First-principles data

[MACE-MPA-0 (machine-learned potential)] GaAlP2 (space group R3m, no. 160), (11-20) in-plane biaxial strain of +2%: energy relative to the unstrained cell = 8.684 meV/atom, mean in-plane stress, positive in tension = 3.304 GPa
[DFT (PBEsol)] Ca3GeS (space group Imma, no. 74), uniaxial strain ∥ [010]: -1.5%: energy relative to the unstrained cell = 0.993 meV/atom, uniaxial stress, positive in tension = -0.782 GPa
[SevenNet-0 (machine-learned potential)] CoNiSi4 (space group P4/mmm, no. 123), (001) in-plane biaxial strain of -3%: energy relative to the unstrained cell = 3.755 meV/atom, mean in-plane stress, positive in tension = -1.661 GPa
[rev-vdW-DF2] h-BN (space group P63/mmc), -1.6% uniaxial strain along [11-20]: energy relative to the unstrained cell = 6.262 meV/atom, uniaxial stress, positive in tension = -13.92 GPa
[DFT (PBE)] GaAlWO6 (space group P-421m, no. 113), (001) in-plane biaxial strain of +0.5%: energy relative to the unstrained cell = 0.383 meV/atom, mean in-plane stress, positive in tension = 1.768 GPa
[PBE+D3(BJ)] Mg2SnSiO6 (space group R3, no. 146), uniaxial strain ∥ [0001]: +2.4%: energy relative to the unstrained cell = 4.385 meV/atom, uniaxial stress, positive in tension = 5.696 GPa
[AM05] Al4SbP3 (space group P-43m, no. 215), uniaxial strain ∥ [001]: +1%: energy relative to the unstrained cell = 0.519 meV/atom, uniaxial stress, positive in tension = 0.766 GPa
[RPBE] PtSe2, sheet, +1% biaxial strain in its plane: energy relative to the unstrained cell = 2.131 meV/atom, mean in-plane stress, positive in tension = 0.866 N/m
[PET-OMAD-S (machine-learned potential)] Bi2Te3, two-dimensional structure, isotropic in-plane strain of +2.25%: energy relative to the unstrained cell = 5.624 meV/atom, mean in-plane stress, positive in tension = 1.167 N/m
[EAM (force field)] Fe3Co4Pt (space group Cmmm, no. 65), uniaxial strain ∥ [001]: +1.2% (remark: doubtful: it relaxed to a cell whose proportions differ from the given one's by over 8%): energy relative to the unstrained cell = 1.091 meV/atom, uniaxial stress, positive in tension = 2.574 GPa
[PET-OMAD-S (machine-learned potential)] TiSi3O8 (space group Cmmm), -1.6% biaxial strain in the (100) plane: energy relative to the unstrained cell = 9.321 meV/atom, mean in-plane stress, positive in tension = -11.38 GPa
[PET-OMAD-S (machine-learned potential)] CaF2-type NiSi2, -2.4% strain along the [001] axis, no transverse cell relaxation: energy relative to the unstrained cell = 5.369 meV/atom, uniaxial stress, positive in tension = -5.658 GPa
[DFT (PBE)] Ag2ZnO2 (space group P21/c, no. 14), (100) in-plane biaxial strain of +2%, no out-of-plane cell relaxation: energy relative to the unstrained cell = 6.396 meV/atom, mean in-plane stress, positive in tension = 3.491 GPa
[rigid-ion Morse (force field)] BaSrTi2O6 (space group Amm2, no. 38), (001) in-plane biaxial strain of +3% (remark: doubtful): energy relative to the unstrained cell = 22.81 meV/atom, mean in-plane stress, positive in tension = 9.332 GPa
[SevenNet-l3i5 (machine-learned potential)] SnCSi6 (space group P-42m, no. 111), +2.25% strain along the [001] axis, no transverse cell relaxation: energy relative to the unstrained cell = 3.562 meV/atom, uniaxial stress, positive in tension = 2.661 GPa
[DFT (r2SCAN)] PbS2 (space group I4/mcm), -0.5% biaxial strain in the (100) plane: energy relative to the unstrained cell = 0.269 meV/atom, mean in-plane stress, positive in tension = -0.333 GPa
[PET-OMAD-S (machine-learned potential)] W3Mo2Si10 (space group C2/m, no. 12), uniaxial strain ∥ [001]: -1%: energy relative to the unstrained cell = 1.498 meV/atom, uniaxial stress, positive in tension = -3.656 GPa
[Stillinger-Weber (force field)] Cd2Zn6S5Se3 (space group P3m1, no. 156), (11-20) in-plane biaxial strain of +1.5%, no out-of-plane cell relaxation: energy relative to the unstrained cell = 5.320 meV/atom, mean in-plane stress, positive in tension = 2.453 GPa
[DFT (r2SCAN)] Fe2NiPtB4 (space group Pm, no. 6), (001) in-plane biaxial strain of -3% (remark: doubtful): energy relative to the unstrained cell = 16.51 meV/atom, mean in-plane stress, positive in tension = -9.097 GPa
[MACE-MPA-0 (machine-learned potential)] Hf2ZrTiO8 (space group P-42m, no. 111), uniaxial strain ∥ [110]: -3%: energy relative to the unstrained cell = -0.223 meV/atom, uniaxial stress, positive in tension = -0.060 GPa
[PBE+D3(BJ)] Sn3S5Se (space group P3m1, no. 156), (0001) in-plane biaxial strain of +0.75%: energy relative to the unstrained cell = 1.073 meV/atom, mean in-plane stress, positive in tension = 1.024 GPa
[PET-OMat-S (machine-learned potential)] CoNiGeSi (space group P4mm, no. 99), (100) in-plane biaxial strain of +3%: energy relative to the unstrained cell = 7.647 meV/atom, mean in-plane stress, positive in tension = 3.405 GPa
[DFT (PBEsol)] Na3LiZn2S4 (space group Imm2, no. 44), uniaxial strain ∥ [100]: +1.6%: energy relative to the unstrained cell = 1.167 meV/atom, uniaxial stress, positive in tension = 1.248 GPa
[PET-OMat-S (machine-learned potential)] Ge7Si5 (space group Cm, no. 8), (001) in-plane biaxial strain of -1.2%: energy relative to the unstrained cell = 2.974 meV/atom, mean in-plane stress, positive in tension = -1.810 GPa
[MACE-MPA-0 (machine-learned potential)] W3MoSi8 (space group C2/m, no. 12), uniaxial strain ∥ [010]: +1.5%: energy relative to the unstrained cell = 4.237 meV/atom, uniaxial stress, positive in tension = 6.676 GPa
[r2SCAN+rVV10] WVS2Te2 (space group P3m1, no. 156), (0001) in-plane biaxial strain of +4.5% (remark: doubtful: it includes the strain energy of another functional's geometry): energy relative to the unstrained cell = 17.03 meV/atom
[DFT (PBE)] AgSbSeTe (space group P3m1, no. 156), (0001) in-plane biaxial strain of +2%: energy relative to the unstrained cell = 4.777 meV/atom, mean in-plane stress, positive in tension = 1.404 GPa
[GFN1-xTB (tight binding)] B5AlN6 (space group R3, no. 146), uniaxial strain ∥ [0001]: +2%: energy relative to the unstrained cell = 5.194 meV/atom, uniaxial stress, positive in tension = 12.05 GPa
[PET-OMAD-S+D3(BJ) (machine-learned potential)] α-NaOH (space group Cmcm, no. 63), +3.6% [100]/[010] shear strain: energy relative to the unstrained cell = -1.485 meV/atom, shear stress = -0.515 GPa
[rigid-ion Morse (force field)] MnZnO2 (space group P3m1, no. 156), (0001) in-plane biaxial strain of -3%: energy relative to the unstrained cell = 10.60 meV/atom, mean in-plane stress, positive in tension = -4.724 GPa
[EAM (force field)] CoAl3 (space group P4/mmm), -1.2% uniaxial strain along [100]: energy relative to the unstrained cell = 0.750 meV/atom, uniaxial stress, positive in tension = -1.319 GPa
[MEAM (force field)] Fe2CoMn (space group R3m, no. 160), (0001) in-plane biaxial strain of -1.5%, no out-of-plane cell relaxation: energy relative to the unstrained cell = 6.862 meV/atom, mean in-plane stress, positive in tension = -6.532 GPa